According to r²SCAN+rVV10, C$_{6}$H$_{15}$CdN$_{9}$O$_{3}$ [Cc, #9] has an electric field gradient (EFG) V$_{zz}$ at cadmium nuclei of -12.1 ×10²¹ V/m² and a cadmium electric field gradient (EFG) asymmetry parameter of 0.88.